[r²SCAN+rVV10] HCl/Cu2O(111) (9.7 molecules nm⁻² adsorbed on the clean surface), in-plane supercell area: 1.24 nm2 (remark: a rebuilt layer, which a real surface needn't reach; from a provisional projection): mean ICOHP per H–O bond, added H with 1 O neighbours = -8.94 eV, mean H-O bond order (ICOBI) for added H bonded to 1 O = 0.72
[r²SCAN+rVV10] fluorinated MgO(111), with 13.1 bridging F per nm², after adsorbing 4.4 HF per nm², 0.92 nm² cell (remark: a rebuilt layer, which a real surface needn't reach; from a provisional projection): mean ICOHP per H–O bond, added H with 1 O neighbours = -9.60 eV, mean H-O bond order (ICOBI) for added H bonded to 1 O = 0.79
[r²SCAN+rVV10] HF/α-Al2O3(1-102) adsorption system (0.8 molecules nm⁻², initially clean surface), in-plane supercell area: 1.22 nm2 (remark: from a provisional projection): mean ICOHP per H–O bond, added H with 1 O neighbours = -9.10 eV, mean H-O bond order (ICOBI) for added H bonded to 1 O = 0.72
[r²SCAN+rVV10] hydroxylated bixbyite Y2O3(111), with 3.1 bridging OH per nm², after adsorbing 2.1 HCl per nm², 1.94 nm² cell (remark: a rebuilt layer, which a real surface needn't reach; from a provisional projection): mean ICOHP per H–O bond, added H with 1 O neighbours = -9.36 eV, mean H-O bond order (ICOBI) for added H bonded to 1 O = 0.82